Computed values

Crystal & Space group & Method & Electronic permittivity by r2SCAN & experiment \\
\hline
cubic Cu$_{4}$TiTe$_{4}$ & P$\bar{4}$3m & r²SCAN & 11.53 & - \\
hexagonal LiH & P6$_{3}$/mmc & r²SCAN & 3.25 & LiH (Fm-3m): electronic permittivity 3.6 (low temperature) \\
HgAlS2 & P21/c & r²SCAN & 6.18 & - \\
rhombohedral B$_{2}$O$_{3}$ & R3 & r²SCAN & 2.17 & - \\
monoclinic NaH$_{2}$S(SeH) & Cc & r²SCAN & 3.09 & - \\
rhombohedral BaTeO$_{3}$ & R3m & r²SCAN & 4.47 & - \\
orthorhombic LaAcO$_{2}$Te & Cmcm & r²SCAN & 5.86 & - \\
orthorhombic SrMgF$_{4}$ & Cmc2$_{1}$ & r²SCAN & 2.09 & - \\
tetragonal Mg$_{2}$PCl & I$\bar{4}$2d & r²SCAN & 4.35 & - \\
LiLa2SbO6 & R-3 & r²SCAN & 4.24 & - \\
hexagonal Zn$_{3}$WN$_{4}$ & P6$_{3}$mc & r²SCAN & 6.22 & - \\
pseudocubic CdIn$_{2}$Se$_{4}$ & - & r²SCAN & 6.69 & - \\
monoclinic Hg$_{3}$Te$_{2}$I$_{2}$ & C2 & r²SCAN & 7.32 & - \\
NbSeBr & R3m & r²SCAN & 11.42 & - \\
CoScO3 & R3c & r²SCAN & 7.97 & - \\
Y2BeO4 & Pnma & r²SCAN & 3.52 & - \\
tetragonal RbIO$_{4}$ & I4$_{1}$/a & r²SCAN & 2.56 & - \\
tetragonal NaZrMnH$_{6}$ & P4/nmm & r²SCAN & 6.77 & - \\
rhombohedral LiAgSn$_{2}$Te$_{3}$ & R3m & r²SCAN & 20.66 & - \\
cubic Ca$_{3}$BiBr$_{3}$ & Pm$\bar{3}$m & r²SCAN & 4.79 & - \\
orthorhombic Cs$_{2}$LiPS$_{4}$ & Cmc2$_{1}$ & r²SCAN & 3.48 & - \\
orthorhombic TlSn$_{4}$SbO$_{12}$ & P2$_{1}$2$_{1}$2 & r²SCAN & 4.57 & - \\
monoclinic Tl$_{2}$(OH)Cl & P2$_{1}$/m & r²SCAN & 4.78 & - \\
cubic LiZnN & F$\bar{4}$3m & r²SCAN & 6.46 & - \\
matlockite-type CaBrF & - & r²SCAN & 3.12 & - \\
Sr3V2O8 & R-3m & r²SCAN & 3.59 & - \\
rhombohedral TlPaO$_{4}$ & R$\bar{3}$m & r²SCAN & 6.43 & - \\
orthorhombic SrCeO$_{3}$ & Pnma & r²SCAN & 4.76 & - \\
ZnC4O4 & C2/m & r²SCAN & 3.66 & - \\
cubic K$_{3}$TlF$_{4}$ & Pm$\bar{3}$m & r²SCAN & 2.47 & - \\
cubic BN & F$\bar{4}$3m & r²SCAN & 4.45 & electronic permittivity 4.5 (cubic, 300 K) \\
monoclinic IO$_{2}$F & C2 & r²SCAN & 3.55 & - \\